{"formula": "gaseous AsCl2(SH)", "xc": "PBE0-D3(BJ)", "shortest As–Cl bond distance between the central atom and a ligand [Å]": 2.171, "longest As–Cl coordination distance at the As center [Å]": 2.188, "R(As-S), central atom-ligand [Å]": 2.230, "central As atomic charge from intrinsic atomic orbitals [e]": 0.70, "q(As) of the central atom from Bader analysis [e]": 1.22}